Simulation summary

formula; symmetry; system; method; isotropic surface stress f (tensile positive) [N/m]
SnAuSm; P6_3mc; (10-10) face, top layer AuSn, then 2 Sm; r2SCAN; 0.9
RhSc3C4; Immm; (112) face, top layer C, then Sc; r2SCAN; 1.0